Calculated properties

When a Si-for-Al substitution (Si(Al)) in orthorhombic YMgAlSe4 (Imma) (growth conditions most conducive to defect formation) is calculated with r²SCAN+rVV10 with HSE06 band edges, the formation energy with Fermi level at valence band top (charge +1) is -0.39 eV, the formation energy with Fermi level at valence band top (charge 0) is 0.99 eV and the formation energy with Fermi level at valence band top (charge -1) is 2.69 eV.
We ran r²SCAN with HSE06 band edges on Nb on Ti's site in TiSnO4 (Cm) (site 2a at 0.34 0 0.82) (remark: further charges may be stable) and found that its unpaired electrons (charge +1) is 0.00 and its unpaired electrons (charge 0) is 1.
We ran r²SCAN+rVV10 with HSE06 band edges on Er at the Pd position in PdSeO<sub>3</sub> (palladium selenite) (P2<sub>1</sub>/m) (chemical potentials set by the host's decomposition products) (remark: further charges may be stable) and found that its formation energy with Fermi level at valence band top (charge +1) is 1.25 eV and its formation energy with Fermi level at valence band top (charge 0) is 2.94 eV.
We ran r²SCAN+rVV10 with HSE06 band edges on a Si vacancy defect (Vac(Si)) in tetragonal Cd2GeSiAs4 (I-4) (remark: further charges may be stable) and found that its zero phonon line (hole capture at charge -2) is 0.79 eV, its relaxation energy (hole capture at charge -2) is 0.32 eV, its mean phonon energy (hole capture at charge -2) is 13 meV, its lower bound on the Huang Rhys factor (hole capture at charge -2) is 24.2, its classical barrier to nonradiative capture (hole capture at charge -2) is 0.17 eV and its emission peak if radiative (hole capture at charge -2) is 0.47 eV.